When an O atom (bonded to 2 Ga and 1 Zn at 1.81 to 2.01 Å) in low-density a-InGaZnO4 model with ρ = 5.24 g·cm⁻³ (defect-free, quenched sample 5) is calculated with r2SCAN with semicore states (remark: such values missed their lab check; a learned potential made the glass), the ¹⁷O C_Q is 4.44 MHz.